We ran HSE06 on Pd_{i} in paratellurite (tellurium(IV) oxide) (remark: a lower state may be missing; less sure for a partly filled d or f shell; the host's gap may be too narrow; this method missed its lab check) and found that its trap level Et − Ev (2+/+) is 1.81 eV, its trap depth Ec − Et (2+/+) is 2.38 eV, its trap level Et − Ev (+/0) is 2.17 eV and its trap depth Ec − Et (+/0) is 2.02 eV.
When SiC (carborundum) in F-43m (under uniaxial strain perpendicular to (111), in-plane lattice parameters fixed) is calculated with r2SCAN, the small-strain constrained modulus is 578 GPa.
We ran DD-PBE0 on HSE06 geometries on the B_{Ga}–V_{Ga} pair in GaAs (gallium monoarsenide) (charge 0, spin 3/2, about Cs symmetry, nucleus: As with 4 Ga at 2.45 to 2.47 Å, 7.27 Å from the atom with the most spin, mean of 2 alike) (remark: the ground state is unsure; rough, as it's sensitive to the k-mesh) and found that its ⁷⁵As nuclear quadrupole coupling constant is 19.3 MHz.
When a Ga atom (bonded to 4 O; 3.21 Å from the defect) at interstitial H (charge -1; as a hydroxyl; nearest metals Zn at 2.4 Å, Ga at 2.5 Å, In at 2.6 Å, Zn at 2.7 Å and Zn at 2.7 Å) in amorphous In-Ga-Zn oxide (In:Ga:Zn = 1:4:1) is calculated with r2SCAN (remark: such values missed their lab check; a learned potential made the glass; it may ionize in a larger cell; metals trap two of the electrons, and in HSE06 such forms are almost never as stable as charge +1; the sign means little, as η is near 1), the C_Q (e²qQ/h) of ⁷¹Ga is -13.2 MHz and the η (EFG) is 1.
We ran RPBE on r2SCAN+rVV10 geometries on Cs adatom on a free-standing 1T-PtS2 monolayer containing a single top-layer S vacancy (remark: the same calculation in r2SCAN+rVV10 missed its lab check) and found that its energy relative to an adatom on the pristine sheet at its deepest site is -0.77 eV and its ΔETS for passing through the sheet (ref. adatom on pristine sheet) is 5.32 eV.
We ran r2SCAN+rVV10//rev-vdW-DF2 on the reaction Co(CH2CHCH2)(CO)3* → Co(CH2CHCH2)(CO)2* + CO* on Si-terminated CoSi2(111) precovered with 16.1 Si per nm² (1.49 nm² cell) (remark: the same calculation in rev-vdW-DF2 missed its lab check on clean surfaces' barriers; the barrier may be too high, as the path starts above the reactants' lowest state; only an estimate, as no saddle converged; it binds differently on the clean surface) and found that its ETS(covered) − ETS(clean), both relative to the gas phase is 0.32 eV.
We ran r2SCAN+rVV10 on the band of the umbrella of GeH3 bonded to Ge (2 modes per cell) at the reacting site after the step Ge2H6(g) → GeH3* + GeH3* (at the two atoms of one dimer (bare Ge and bare Ge)) on otherwise H-terminated Ge(001)-2×1 (cell area 2.6 nm²) (remark: the product may have lower forms) and found that its intensity-weighted average harmonic wavenumber is 762 cm-1 and its harmonic vibrational frequency upon H-to-D isotopic substitution is 547 cm-1.
When the protolytic elimination of HF from MoO2F2 + H2O2 to form MoO2(OOH)F in the gas phase is calculated with CCSD(T)//ωB97X-D3(BJ) (remark: the same calculation in ωB97M-V missed its lab check on activation energies; its basis overbinds saddles with such heavy atoms, so the barrier is probably too low), the ΔH‡(298 K) relative to separated reactants on the singlet surface is 14.2 kJ mol⁻¹.
When TiCpCl3 adsorbed on Si/Ti-terminated Ti5Si3(0001) is calculated with detailed balance with unit sticking on optB88-vdW//rev-vdW-DF2 (remark: the same calculation in rev-vdW-DF2 missed its lab check on binding energies; the program warned about an electronic state), the log10 of the desorption rate constant in s⁻¹ at 200 °C is -8.5, the log10 of the desorption rate constant in s⁻¹ at 300 °C is -3.9 and the log10 of the desorption rate constant in s⁻¹ at 400 °C is -0.7.
We ran RPBE//rev-vdW-DF2 on the reaction 3 MoO2Cl2(g) + 4 N2H4(g) → Mo(s) + 2 MoOCl3(g) + 4 H2(g) + 4 N2(g) + 4 H2O(g) (remark: this method missed its lab check, putting depositions too far uphill) and found that its reaction energy without zero-point or thermal corrections is -0.67 eV, its Gibbs reaction energy at 200 °C, all gases at 1 bar each is -6.55 eV, its Gibbs reaction energy at 300 °C, all gases at 1 bar each is -7.52 eV and its Gibbs reaction energy at 400 °C, all gases at 1 bar each is -8.51 eV.
When the Li_{Be}–Li_{Be} pair in wurtzite beryllium monoxide in P63mc (most favourable atomic arrangement for each defect charge) is calculated with r2SCAN (remark: not checked against measurements), the algebraically smallest eigenvalue of Pij, the elastic dipole tensor, in the 0 charge state (positive if the crystal expands) is 4.4 eV, the middle principal value of the elastic dipole tensor Pij at q = 0 (positive = expands the crystal) is 20.0 eV and the elastic dipole tensor, max. principal value (q = 0, > 0 for expansion) is 23.2 eV.
When one H2 molecule on free-standing pristine monolayer 1H-WS2 is calculated with r2SCAN+rVV10 (remark: r2SCAN+rVV10 missed its lab check on the few such cases measured), the adsorption energy E_ads in the physisorbed state (negative when bound) is -0.034 eV.